Simulation summary

Crystal  Symmetry  Method  E_form [eV/atom]
rhombohedral BiRhO3  R3c  DFT (r2SCAN)  -1.1